According to DFT (r2SCAN), an In atom (neighbours O at 2.12, 2.14, 2.20 and 2.25 Å; H at 1.87 Å; nearest metal Zn at 2.98 Å; 1.87 Å from the defect) at an O vacancy holding one H (charge +1; as H on metal; the missing O was bonded to 2 In and 2 Zn; nearest metals In at 2.0 Å, Zn at 2.2 Å, Zn at 2.2 Å, In at 2.6 Å and Zn at 3.2 Å) in amorphous InGaZnO4 (remark: such values missed their lab check, which had only other elements; a learned potential made the glass) has a C_Q(¹¹⁵In) of 284 MHz and an electric field gradient asymmetry parameter of 0.38.